Simulation summary

crystal & space group & system & theory & remark & result & observed \\
\hline
Zr2Se3 & C2/m & - & r²SCAN+rVV10 & - & bulk modulus B$_0$ 74 GPa & - \\
Ti$_3$Bi$_2$ & P4/nmm, #129 & - & r2SCAN & - & maximum on-site magnetic moment 1.01 Bohr magnetons; net magnetization 0.00 T; modulus of the electron spin polarization P(E$_F$) 0.00 %; energy change from FM to the most stable non-FM ordering -27 meV per magnetic atom & - \\
K$_2$ZrO$_3$ & Pnma, #62 & - & G0W0@r²SCAN & - & theoretical direct–fundamental quasiparticle gap difference (G₀W₀, electron–hole interaction neglected) 0.01 eV & - \\
Sc3GeTe2 & Fddd & (102) surface & r2SCAN & - & surface formation energy 0.72 J/m^2 & - \\
Ga$_2$SiS & I-42d, #122 & temperature: 600, carriers: holes, doping: 19 & r2SCAN & - & p-type power factor anisotropy at 600 K (AMSET, best-axis peak over worst-axis value at the same doping) 1.1; dimensionless figure of merit at 600 K, optimized over hole concentration, for an assumed phonon thermal conductivity 1.57; deformation potential constant for holes 1.2 eV; clamped-ion permittivity ε$_∞$ used for AMSET transport calculations 10.2; AMSET input static dielectric constant ε$_0$ 13.9; effective polar-mode energy E$_{po}$ 36 meV & - \\
Hg$_2$CdTe$_3$ & Imm2, #44 & - & HSE06+D3 & - & theoretical band-gap energy 0.57 eV & - \\
Zn$_2$SnS$_4$ & I-42m, #121 & - & r2SCAN & - & formation energy per atom -0.73 eV per atom & - \\
kesterite-type Cu$_2$MgSnSe$_4$ & - & - & r2SCAN & - & crystal density 5.07 g/cm^3; energy relative to competing phases 21 meV per atom; energy of cohesion 3.47 eV per atom & Cu2MgSnSe4 (tetragonal, I-42m): density 5.197 g/cm³ (X-ray density) \\
Hf2(CN2)N2 & P-3m1 & - & the Bethe-Salpeter equation for an X-ray absorption spectrum (on r²SCAN's bands) & at one of N's 2 sites & σ$_{abs}$ at the first N K-edge XAS peak (BSE) 3.80 Mb & - \\
SrZnGe & P-6m2 & (10-11) surface & r2SCAN & - & surface formation energy 0.87 J/m^2 & - \\
SbTe & P-3m1, #164 & - & rev-vdW-DF2 & - & formation energy per atom -0.10 eV per atom & - \\
Ba$_3$Cu$_4$As$_4$ & Immm, #71 & (310) facet & r2SCAN & - & ionization potential (IP) 2.32 eV & - \\